Simulation summary

crystal	symmetry	case	method	remark	result
cubic Y2O3	Ia-3	Fe on Y's site, on the Y site with 6 O neighbours at a mean 2.28 Å, net spin 5 μB at charge 0 and 4 μB at charge -1	DD-r2SCAN	such values missed their lab check	PL FWHM (0 K, electron capture, initial charge 0) 0.62 eV
hexagonal GaN	-	P-Ca pair (PN–CaGa), total magnetic moment 1 μB for q = +2 and 0 μB for q = +1, metastable configuration at q = +1	DFT (r2SCAN)	it has rearranged away from the named sites; one charge is never the lowest (negative U); such values missed their lab check	PL FWHM (0 K, electron capture, initial charge +2) 0.38 eV
beta-Ga₂O₃	C2/m	vacancy-F pair (VGa–FO), mean bond lengths 1.84 Å to the 4 O neighbours of the Ga site and 1.91 Å to the 3 Ga neighbours of the O site, net magnetization 3 μB at charge +1 and 2 μB at charge 0, metastable configuration of charge 0	hybrid DFT (HSE06)	the spin is unsure; such values missed their lab check	PL FWHM (0 K, electron capture, initial charge +1) 0.55 eV
monoclinic HfO₂	-	vacancy-S pair (VO–SO), on O bonded to 3 Hf at 2.08 Å on average and O bonded to 3 Hf at 2.08 Å on average, magnetization 0 μB per cell at charge +2 and 1 μB per cell at charge +1, not the lowest-energy form at charge +1	DFT (r2SCAN)	it has rearranged away from the named sites; the host also self-traps holes; such values missed their lab check	spectral width of the emission at T = 0 K (h⁺ capture, initial q = +1) 0.48 eV
rutile (TiO₂)	-	Ir atom occupying a Ti lattice site (IrTi), spin state with total moment 1 μB for defect charge 0 and 0 μB for defect charge -1	DD-r2SCAN	depends on the cell's size; the host also self-traps holes; such values missed their lab check	spectral width of the emission at T = 0 K (h⁺ capture, initial q = -1) 0.46 eV
baddeleyite (ZrO₂)	-	Se atom occupying an O lattice site (SeO), O site, CN = 3 (Zr), d_avg = 2.09 Å, M = 0 μB (q = 0), 1 μB (q = -1)	hybrid DFT (HSE06)	the host also self-traps holes; such values missed their lab check	spectral width of the emission at T = 0 K (h⁺ capture, initial q = -1) 0.51 eV
diamond cubic Si	Fd3̄m	substitutional Tc (TcSi), spin state with total moment 2 μB for defect charge +1 and 1 μB for defect charge 0	HISS	such values missed their lab check	PL FWHM (0 K, electron capture, initial charge +1) 0.14 eV; spectral width of the emission at T = 0 K (h⁺ capture, initial q = 0) 0.13 eV
alpha-quartz SiO₂	P3₂21	Sn-Al pair (SnSi–AlSi), total magnetic moment 2 μB for q = +1 and 1 μB for q = 0, metastable configuration at q = 0	DD-r2SCAN	such values missed their lab check	PL FWHM (0 K, electron capture, initial charge +1) 0.69 eV
cubic C	Fd3̄m	B-vacancy complex (VC–BC), spin state with total moment 0 μB for defect charge +1 and 1 μB for defect charge 0	DD-r2SCAN	such values missed their lab check	PL FWHM (0 K, electron capture, initial charge +1) 0.24 eV; spectral width of the emission at T = 0 K (h⁺ capture, initial q = 0) 0.24 eV
ordered Hf₀.₅Zr₀.₅O₂	Pc	vacancy-Si pair (VO–SiHf), at an O site coordinated by 2 Hf and 1 Zr (mean distance 2.11 Å), magnetic moment 1 μB in charge state -1 and 0 μB in charge state -2	hybrid DFT (HSE06)	it has rearranged away from the named sites; the host also self-traps holes; such values missed their lab check	spectral width of the emission at T = 0 K (h⁺ capture, initial q = -2) 0.48 eV
beta-Si3N4	P63/m	Al on Si's site next to C on Si's site, net spin 1 μB at charge 0 and 0 μB at charge -1, in a metastable form at charge -1	DFT (r2SCAN)	such values missed their lab check	PL FWHM (0 K, electron capture, initial charge 0) 0.62 eV
α-Al₂O₃	-	vacancy-C pair (VO–CO), total magnetic moment 1 μB for q = -1 and 0 μB for q = -2, metastable configuration at q = -2	DFT (r2SCAN)	such values missed their lab check	PL FWHM (0 K, electron capture, initial charge -1) 0.68 eV; spectral width of the emission at T = 0 K (h⁺ capture, initial q = -2) 0.59 eV